First-principles data

CaTi₂Ga₄ [I4/mmm], (100)-oriented surface, d_slab = 6.8 Å by r²SCAN => mean distance to the nearest neighbour 2.664 Å, distance between the film's outermost nuclei 5.949 Å, shortest distance between two atoms 2.500 Å
Zr₂TiSi₂ [P4/mbm], vanadium-on-Ti substitution, substitution level 1/6 by optB88-vdW => density of states within about 0.4 eV of the Fermi level 0.827 states/eV per atom